Task: estimate the BLYP result for β-Ge3N4 (P63/m).
Answer: computed bandgap energy 1.90 eV

Task: estimate the PET-OMat-S (machine-learned potential) result for orthorhombic Cu2NiSnS4 (Fmm2).
Answer: formation energy per atom -0.32 eV per atom

Q: What does HSEsol give for 10H-ZnS (+2.4% uniaxial deformation along [0001])?
A: The computed minimum direct energy gap is 2.969 eV.
When unstrained ZnS (cubic, F-43m) is measured, the band gap is 3.8 eV (single crystal).

Task: estimate the optB88-vdW result for a two-dimensional (2D) nanosheet of NbSe2 (uniaxially strained in-plane by +0.5%, normal to a shortest lattice vector).
Answer: work function Φ 5.70 eV